{"formula": "NaPF6", "sg": "F-43m", "xc": "PBE0", "computed smallest direct gap [eV]": 10.58, "density [g/cm³]": 2.54, "E_compound − E_competing phases [meV/atom]": 42, "measured": "NaPF6 (Fm-3m): density = 2.369 g/cm³ (298 K)"}
{"formula": "CuRbO2", "sg": "Pmmm", "xc": "DFT-HSE06", "computed energy gap [eV]": 2.51}
{"formula": "TiFe3N", "sg": "P4/mmm", "xc": "DFT-PBE", "average volume per atom [A^3/atom]": 11.2}
{"formula": "Pd5Ti3", "sg": "P4/mmm", "xc": "DFT-r2SCAN", "magnetic moment [μB/atom]": 0.00}